AgCu2PSe4 (space group I-42m), (100) slab, d_slab = 14.3 Å | DFT (LDA) (remark: doubtful: it includes the strain energy of another functional's geometry) | surface energy: 0.62 J/m²
La2SnSe5 (space group Pbam), (100) slab, d_slab = 12.1 Å | DFT-r2SCAN | surface energy: 0.37 J/m²